Q: What does HSE06 give for hexagonal AgPd (11-20) [P-6m2] (8.4 Å thick film)?
A: The calculated band gap is 0.00 eV.

Q: What does optB86b-vdW give for hexagonal Ga3RhSn2Y3 [P-62m]?
A: The density of states within about 0.2 eV of the Fermi level is 0.345 states/eV per atom.

Q: What does HSE03 give for LiLaSn2 [Cmcm]?
A: The density of states within about 0.2 eV of the Fermi level is 0.254 states/eV per atom.

Task: estimate the HISS result for a 2D sheet of rhombohedral F2NpO2 [R-3m] (3-layer stack).
Answer: ionization potential 10.98 eV